First-principles data

## PH₃ adsorbed on hydroxylated α-quartz SiO₂(0001) with 9.7 geminal OH groups per nm², adsorbed as the whole molecule, 0.70 per square nanometre
r2SCAN+rVV10 results
net atoms-in-molecules (Bader) charge on the adsorbate: 0.03 e
change in vacuum level on adsorption: -0.17 eV

## c-C(CC)CHCHC(CH)CHCH/Ru(0001)
rev-vdW-DF2 results
net QTAIM charge on the adsorbate: -1.35 e
adsorption-induced work function change at a coverage of one adsorbate per 1.02 nm²: -0.87 eV
highest harmonic vibrational frequency of the adsorbate: 3071 cm-1